According to DFT (PBEsol), polar o-phase HfO₂ (Pca2_1) doped with Y on 6.25% of cation sites, with 1.56% of the O sites vacant for charge compensation and a further 1.56% vacant uncompensated (cell and ions relaxed to zero stress, single Hf₃₀Y₂O₆₂ SQS cell, single-domain state, 1 along the long axis, 3 along P measured from the fluorite phase) (remark: not checked against measurements) has a d33 of -2.5 pm/V, a d31 of -1.7 pm/V, a d32 of -1.9 pm/V, a d15 of -2.0 pm/V, a d24 of 8.3 pm/V and a substrate-clamped piezoelectric response d33,f along c of -3.69 pm/V.
At the DFT (r2SCAN) level, the hcp Ru(0001) / 7 atomic planes of bcc Ta(110) / hcp Ru(0001) junction (written from the bottom layer up, lattice-matched with 11:9:11 surface cells, strains up to 0.1%, close-packed rows misoriented by 5° at the lower interface and 5° at the upper) (remark: an idealized interface) shows a bottom Ru net Bader charge per unit interface area of -5.3 e/nm², a net charge per unit area of the Ta from Bader analysis of 10.6 e/nm² and a net charge per unit area of the top Ru from Bader analysis of -5.3 e/nm².